First-principles data

Calculations on Sc5Se4Zn [I4/m, No. 87] with r²SCAN yield a plasma frequency of 2.61 eV, a rms Fermi velocity of 3.99 ×10⁵ m/s, a resistivity times mean free path of 30.4 ×10⁻¹⁶ Ω m², a lowest plasma frequency of 2.51 eV, a highest plasma frequency of 2.80 eV and a resistivity times mean free path along best axis of 24.7 ×10⁻¹⁶ Ω m².